We ran r2SCAN on tetragonal MnRh5Pd2 [I4/mmm] and found that its Mn 3d contribution to N(E_F) in states per eV per Mn atom is 0.61, its Rh 4d contribution to N(E_F) in states per eV per Rh atom is 1.44 and its Pd 4d contribution to N(E_F) in states per eV per Pd atom is 1.08.
When rhombohedral Ba2Au6AlBi [R-3m] is calculated with r2SCAN, the Ba 5d contribution to N(E_F) in states per eV per Ba atom is 0.42, the Au 5d contribution to N(E_F) in states per eV per Au atom is 0.060, the Al 3p contribution to N(E_F) in states per eV per Al atom is 0.43, the Bi 6s contribution to N(E_F) in states per eV per Bi atom is 0.043 and the Bi 6p contribution to N(E_F) in states per eV per Bi atom is 0.54.
We ran r2SCAN on trigonal PbNpIrO6 [P-31c] and found that its conduction-band effective mass is 4.70 m_e.
When orthorhombic NiV2(NH3)2O6 [Pnma] is calculated with HSE06, the largest magnitude of the magnetisation integrated over one Ni-centred atomic sphere is 1.71 μB.